wurtzite ZnO, Li_Zn-Cu_Zn complex, charge -1, spin 1/2, about Cs symmetry, nucleus: Zn with 4 O at 1.95 to 1.98 Å, 3.25 Å from the atom with the most spin by HSE06 hybrid DFT (remark: the isotropic part lacks core polarization) -> principal ⁶⁷Zn hyperfine value (smallest in size) 1.00 MHz, principal ⁶⁷Zn hyperfine value (middle in size) 1.19 MHz, principal ⁶⁷Zn hyperfine value (largest in size) 2.09 MHz